With r²SCAN+rVV10, we obtain for CO2 adsorbed on fluorinated rutile SnO2(110), with 4.7 terminal F and 4.7 bridging F per nm² (coverage 0.78 per nm², intact) a shortest adsorbate-surface O(ads)···Sn(surf) contact (non-bonded) of 3.42 Å and a largest change in C-O bond length on adsorption of 0.004 Å.